A two-dimensional (2D) nanosheet of Ga1 Sb1 Se2 Te1 was studied in PBEsol (remark: doubtful), where its CBM depth below vacuum equals 5.2 eV.
Within PBE, a two-dimensional (2D) nanosheet of ordered SnS0.5Se0.5 (remark: doubtful) is found to have a CBM depth below vacuum of 3.4 eV.
Within r2SCAN, a two-dimensional (2D) nanosheet of In1 Sb1 Se1 Te2 (remark: doubtful) is found to have a CBM depth below vacuum of 4.9 eV.
A two-dimensional (2D) nanosheet of Pt2 S2 Se4 Ti1 (-1% uniaxial strain along the shortest lattice vector) was studied in r2SCAN (remark: doubtful), where its CBM depth below vacuum equals 4.9 eV.
Within HSEsol, a two-dimensional (2D) nanosheet of titanium tin sulfide (TiSnS4) is found to have a CBM depth below vacuum of 6.3 eV.
Within PBEsol, a two-dimensional (2D) nanosheet of gallium telluride (GaTe) is found to have a CBM depth below vacuum of 3.8 eV.
A two-dimensional (2D) nanosheet of Bi1 Sb1 Te3 was studied in HSE06@PBE (remark: doubtful), where its CBM depth below vacuum equals 4.3 eV.
Within PBEsol, a sheet of Sb2Te3 is found to have a CBM depth below vacuum of 4.3 eV.
Within PBE, a two-dimensional (2D) nanosheet of O1 Se2 Y2 (same cell size and shape as Bi2OSe2) is found to have a CBM depth below vacuum of 4.3 eV.
Within HSE06, a two-dimensional (2D) nanosheet of ordered Sn0.5Ge0.5Se (in-plane ε_xx = ε_yy = +1%) (remark: doubtful) is found to have a CBM depth below vacuum of 3.5 eV.
A two-dimensional (2D) nanosheet of ordered Bi2S0.5SeTe1.5 was studied in PBE (remark: doubtful), where its CBM depth below vacuum equals 4.8 eV.
A two-dimensional (2D) nanosheet of Al1 As2 Br2 Nb1 (in-plane ε_xx = ε_yy = +1.6%) was studied in PBE (remark: doubtful), where its CBM depth below vacuum equals 5.1 eV.
Within HSE03, a two-dimensional (2D) nanosheet of Br4 Cr4 O1 S3 (in-plane ε_xx = ε_yy = +0.5%) (remark: doubtful: the step to a band edge, which was taken from another method's bands, may not hold here) is found to have a CBM depth below vacuum of 5.1 eV.
Within HSEsol, a sheet of BaBrI (remark: doubtful) is found to have a CBM depth below vacuum of 2.4 eV.
Within PBE, a two-dimensional (2D) nanosheet of ordered Al0.625Ga0.375Te0.5Se0.5 (in-plane ε_xx = ε_yy = +0.8%) (remark: doubtful) is found to have a CBM depth below vacuum of 3.8 eV.
Within r2SCAN, a two-dimensional (2D) nanosheet of ordered MoS0.5Se1.5 (remark: doubtful) is found to have a CBM depth below vacuum of 3.8 eV.
Within PBEsol, a two-dimensional (2D) nanosheet of ordered WS1.5Se0.5 (+1% uniaxial strain along the shortest lattice vector) (remark: doubtful) is found to have a CBM depth below vacuum of 3.6 eV.
A sheet of PbO (+6% uniaxial strain in its plane, at right angles to a shortest lattice vector) was studied in LDA, where its CBM depth below vacuum equals 2.3 eV.
Within PBE+SOC, a two-dimensional (2D) nanosheet of ordered ZrS1.5Se0.5 is found to have a CBM depth below vacuum of 5.3 eV.
Within PBEsol, a sheet of Ga4TeSeS2 (remark: doubtful) is found to have a CBM depth below vacuum of 3.8 eV.
A two-dimensional (2D) nanosheet of ordered Sn0.5Ge0.5SSe (+1% uniaxial strain along the shortest lattice vector) was studied in MS2, where its CBM depth below vacuum equals 5.6 eV.
Within PBEsol+U, a two-dimensional (2D) nanosheet of manganese iron bromide (MnFeBr4) is found to have a CBM depth below vacuum of 4.0 eV.
A sheet of ScSb3Se2Te4 (+4.8% uniaxial strain in its plane, at right angles to a shortest lattice vector) was studied in HSE06 (remark: doubtful), where its CBM depth below vacuum equals 4.1 eV.
A two-dimensional (2D) nanosheet of S1 Se5 Sn3 (in-plane ε_xx = ε_yy = -1%) was studied in PBE (remark: doubtful), where its CBM depth below vacuum equals 5.2 eV.
A two-dimensional (2D) nanosheet of As3 Ge2 P3 Si4 was studied in PBE (remark: doubtful), where its CBM depth below vacuum equals 3.8 eV.
A sheet of SnTe was studied in PBEsol, where its CBM depth below vacuum equals 3.4 eV.
Within HSE06@PBE, a two-dimensional (2D) nanosheet of Al2 Br1 P1 is found to have a CBM depth below vacuum of 4.1 eV.
A two-dimensional (2D) nanosheet of Hf1 S1 Se1 (in-plane ε_xx = ε_yy = +0.75%) was studied in LDA (remark: doubtful), where its CBM depth below vacuum equals 5.2 eV.
A sheet of MoSeTe (+0.75% biaxial strain in its plane) was studied in AM05 (remark: doubtful), where its CBM depth below vacuum equals 4.8 eV.
A two-dimensional (2D) nanosheet of molybdenum telluride (MoTe2) (+4.8% uniaxial strain along the shortest lattice vector) was studied in r2SCAN, where its CBM depth below vacuum equals 4.2 eV.
A sheet of GaSe was studied in PBEsol, where its CBM depth below vacuum equals 3.8 eV.
A sheet of WMoSe4 (+2.25% uniaxial strain along a shortest lattice vector) was studied in PBE, where its CBM depth below vacuum equals 3.9 eV.